{"formula": "VTa2NbN4", "sg": "P3m1", "case": "at 3 GPa", "xc": "r2SCAN", "(V − V0)/V0 [%]": -1.195}
{"formula": "InS", "sg": "R3m", "case": "on the lattice of InSe", "xc": "HSE06@PBE", "theoretical electronic band gap [eV]": 0.84, "experiment": "unstrained InS (orthorhombic, Pnnm): band gap = 1.9 eV"}